DFT results

- Y5Pd2Al (I4/mcm, no. 140): DFT-r2SCAN N_4d(EF) of Y in states/(eV·Y atom) 1.12, N_4d(EF) of Pd in states/(eV·Pd atom) 0.14, N_3p(EF) of Al in states/(eV·Al atom) 0.63
- BaAuGe (P213, no. 198): DFT-r2SCAN N_5d(EF) of Ba in states/(eV·Ba atom) 0.30, N_5d(EF) of Au in states/(eV·Au atom) 0.083, N_4s(EF) of Ge in states/(eV·Ge atom) 0.014, N_4p(EF) of Ge in states/(eV·Ge atom) 0.39
- La3IrS2 (I4/mmm): r2SCAN+rVV10 N_5d(EF) of La in states/(eV·La atom) 0.85, N_4f(EF) of La in states/(eV·La atom) 0.11, N_5d(EF) of Ir in states/(eV·Ir atom) 0.19, N_3p(EF) of S in states/(eV·S atom) 0.052
- Nb2VMo2 (R-3m, no. 166): DFT-r2SCAN N_4d(EF) of Nb in states/(eV·Nb atom) 0.58, N_3d(EF) of V in states/(eV·V atom) 1.00, N_4d(EF) of Mo in states/(eV·Mo atom) 0.35
- Y3Cu4Si2 (C2/m, no. 12): DFT-r2SCAN N_4d(EF) of Y in states/(eV·Y atom) 0.62, N_3d(EF) of Cu in states/(eV·Cu atom) 0.066, N_3p(EF) of Si in states/(eV·Si atom) 0.20
- Fe2RhPt3 (Cmmm, no. 65): DFT-r2SCAN N_3d(EF) of Fe in states/(eV·Fe atom) 0.98, N_4d(EF) of Rh in states/(eV·Rh atom) 0.91, N_5d(EF) of Pt in states/(eV·Pt atom) 0.39
- Pd3Cu2In2 (C2/m, no. 12): DFT-r2SCAN N_4d(EF) of Pd in states/(eV·Pd atom) 0.22, N_3d(EF) of Cu in states/(eV·Cu atom) 0.11, N_5s(EF) of In in states/(eV·In atom) 0.10, N_5p(EF) of In in states/(eV·In atom) 0.36
- LaAuZnIn (F-43m, no. 216): DFT-r2SCAN N_5d(EF) of La in states/(eV·La atom) 0.51, N_4f(EF) of La in states/(eV·La atom) 0.17, N_5d(EF) of Au in states/(eV·Au atom) 0.068, N_3d(EF) of Zn in states/(eV·Zn atom) 0.006, N_5s(EF) of In in states/(eV·In atom) 0.11, N_5p(EF) of In in states/(eV·In atom) 0.43
- W2MoB (Cmcm): DFT-r2SCAN N_5d(EF) of W in states/(eV·W atom) 0.58, N_4d(EF) of Mo in states/(eV·Mo atom) 0.69, N_2p(EF) of B in states/(eV·B atom) 0.070
- SnBiAs2 (R-3m, no. 166): r2SCAN+rVV10 N_5s(EF) of Sn in states/(eV·Sn atom) 0.21, N_5p(EF) of Sn in states/(eV·Sn atom) 0.17, N_6s(EF) of Bi in states/(eV·Bi atom) 0.051, N_6p(EF) of Bi in states/(eV·Bi atom) 0.32, N_4s(EF) of As in states/(eV·As atom) 0.027, N_4p(EF) of As in states/(eV·As atom) 0.42
- CaAg8Ga4 (I4/mmm): DFT-r2SCAN N_3d(EF) of Ca in states/(eV·Ca atom) 0.39, N_4d(EF) of Ag in states/(eV·Ag atom) 0.044, N_4s(EF) of Ga in states/(eV·Ga atom) 0.068, N_4p(EF) of Ga in states/(eV·Ga atom) 0.34
- UPu5P6 (C2/m, no. 12): DFT-r2SCAN N_6d(EF) of U in states/(eV·U atom) 0.18, N_5f(EF) of U in states/(eV·U atom) 1.29, N_6d(EF) of Pu in states/(eV·Pu atom) 0.18, N_5f(EF) of Pu in states/(eV·Pu atom) 0.81, N_3p(EF) of P in states/(eV·P atom) 0.050
- RbV3Sb5 (P6/mmm): r2SCAN+rVV10 N_3d(EF) of V in states/(eV·V atom) 0.58, N_5s(EF) of Sb in states/(eV·Sb atom) 0.014, N_5p(EF) of Sb in states/(eV·Sb atom) 0.20
- Mo5Mn (Cmmm, no. 65): DFT-r2SCAN N_4d(EF) of Mo in states/(eV·Mo atom) 0.52, N_3d(EF) of Mn in states/(eV·Mn atom) 0.47
- Sc6Zn2Ga (Immm, no. 71): DFT-r2SCAN N_3d(EF) of Sc in states/(eV·Sc atom) 1.02, N_3d(EF) of Zn in states/(eV·Zn atom) 0.019, N_4s(EF) of Ga in states/(eV·Ga atom) 0.024, N_4p(EF) of Ga in states/(eV·Ga atom) 0.17
- W2MnFe5B2 (P4/mbm): DFT-r2SCAN N_5d(EF) of W in states/(eV·W atom) 0.48, N_3d(EF) of Mn in states/(eV·Mn atom) 0.75, N_3d(EF) of Fe in states/(eV·Fe atom) 0.84, N_2p(EF) of B in states/(eV·B atom) 0.11
- Y2Zn3In (Fmmm, no. 69): DFT-r2SCAN N_4d(EF) of Y in states/(eV·Y atom) 1.14, N_3d(EF) of Zn in states/(eV·Zn atom) 0.014, N_5s(EF) of In in states/(eV·In atom) 0.012, N_5p(EF) of In in states/(eV·In atom) 0.27
- Y3RhAu2Zn3 (P-62m, no. 189): DFT-r2SCAN N_4d(EF) of Y in states/(eV·Y atom) 1.20, N_4d(EF) of Rh in states/(eV·Rh atom) 0.53, N_5d(EF) of Au in states/(eV·Au atom) 0.069, N_3d(EF) of Zn in states/(eV·Zn atom) 0.010
- MgAu2Zn (P63/mmc): DFT-r2SCAN N_5d(EF) of Au in states/(eV·Au atom) 0.056, N_3d(EF) of Zn in states/(eV·Zn atom) 0.006
- Au3SnBi (P21/c, no. 14): DFT-r2SCAN N_5d(EF) of Au in states/(eV·Au atom) 0.090, N_5s(EF) of Sn in states/(eV·Sn atom) 0.085, N_5p(EF) of Sn in states/(eV·Sn atom) 0.47, N_6s(EF) of Bi in states/(eV·Bi atom) 0.023, N_6p(EF) of Bi in states/(eV·Bi atom) 0.58
- ordered Y2PSe0.75S0.25 (R-3m, no. 166): DFT-r2SCAN N_4d(EF) of Y in states/(eV·Y atom) 0.58, N_3p(EF) of P in states/(eV·P atom) 0.072, N_4p(EF) of Se in states/(eV·Se atom) 0.084, N_3p(EF) of S in states/(eV·S atom) 0.074
- Gd2Al (Pnma): DFT-r2SCAN N_5d(EF) of Gd in states/(eV·Gd atom) 0.81, N_4f(EF) of Gd in states/(eV·Gd atom) 0.030, N_3p(EF) of Al in states/(eV·Al atom) 0.53
- YCo2Zn9 (I41/amd, no. 141): DFT-r2SCAN N_4d(EF) of Y in states/(eV·Y atom) 0.75, N_3d(EF) of Co in states/(eV·Co atom) 0.86, N_3d(EF) of Zn in states/(eV·Zn atom) 0.009
- TiNiPtAl (F-43m, no. 216): DFT-r2SCAN N_3d(EF) of Ti in states/(eV·Ti atom) 1.24, N_3d(EF) of Ni in states/(eV·Ni atom) 1.00, N_5d(EF) of Pt in states/(eV·Pt atom) 0.36, N_3p(EF) of Al in states/(eV·Al atom) 0.33
- Mg8Rh2Bi3 (Cmmm, no. 65): DFT-r2SCAN N_4d(EF) of Rh in states/(eV·Rh atom) 0.23, N_6s(EF) of Bi in states/(eV·Bi atom) 0.016, N_6p(EF) of Bi in states/(eV·Bi atom) 0.62
- CaBiIrO6 (P-31c, no. 163): DFT-r2SCAN N_3d(EF) of Ca in states/(eV·Ca atom) 0.025, N_6s(EF) of Bi in states/(eV·Bi atom) 0.10, N_6p(EF) of Bi in states/(eV·Bi atom) 0.033, N_5d(EF) of Ir in states/(eV·Ir atom) 0.76, N_2p(EF) of O in states/(eV·O atom) 0.26
- Ca8In2Sn (C2/m, no. 12): DFT-r2SCAN N_3d(EF) of Ca in states/(eV·Ca atom) 0.35, N_5s(EF) of In in states/(eV·In atom) 0.012, N_5p(EF) of In in states/(eV·In atom) 0.14, N_5s(EF) of Sn in states/(eV·Sn atom) 0.013, N_5p(EF) of Sn in states/(eV·Sn atom) 0.091
- D1a WNi4: DFT-r2SCAN N_5d(EF) of W in states/(eV·W atom) 0.63, N_3d(EF) of Ni in states/(eV·Ni atom) 0.78
- MnCo2Pt8 (C2/m, no. 12): DFT-r2SCAN N_3d(EF) of Mn in states/(eV·Mn atom) 0.22, N_3d(EF) of Co in states/(eV·Co atom) 0.79, N_5d(EF) of Pt in states/(eV·Pt atom) 0.64
- Nb2BSb (P63/mmc, no. 194): DFT-r2SCAN N_4d(EF) of Nb in states/(eV·Nb atom) 0.41, N_2p(EF) of B in states/(eV·B atom) 0.12, N_5s(EF) of Sb in states/(eV·Sb atom) 0.025, N_5p(EF) of Sb in states/(eV·Sb atom) 0.28
- Y3RuSi2 (Pnma, no. 62): DFT-r2SCAN N_4d(EF) of Y in states/(eV·Y atom) 0.53, N_4d(EF) of Ru in states/(eV·Ru atom) 0.56, N_3p(EF) of Si in states/(eV·Si atom) 0.32
- Ac2Ga2S (R-3m): r2SCAN+rVV10 N_6d(EF) of Ac in states/(eV·Ac atom) 0.58, N_5f(EF) of Ac in states/(eV·Ac atom) 0.078, N_4s(EF) of Ga in states/(eV·Ga atom) 0.007, N_4p(EF) of Ga in states/(eV·Ga atom) 0.15, N_3p(EF) of S in states/(eV·S atom) 0.080